B3 AlP by PBEsol, with HSE06's band energies -> valley factor for n-type carriers 3.3
scandium zinc oxide Sc₃ZnO [#221] by r2SCAN -> E_form -1.52 eV/atom
LiAgGaAlO₄ [#7] by r²SCAN+rVV10 -> average volume per atom 11.8 Å3/atom
hafnium tantalum molybdenum arsenide HfTa₄MoAs₆ [#156], (011̄1)-oriented surface by r2SCAN -> γ_surf 1.34 J/m^2
HfTaN2 [Pbcm] by r2SCAN -> E_form -1.54 eV/atom
CdCl2-type NiO₂ by r²SCAN+U -> net magnetic moment μ 0.00 Bohr magnetons per atom
Hf₄Si₃AsTe₄ [#111] by phonons alone in r²SCAN, at 300 K -> r2SCAN electron mean free path at 300 K 18.5 nm
RbKBaCu [P-3m1] by r2SCAN -> net magnetic moment μ 0.00 Bohr magnetons per atom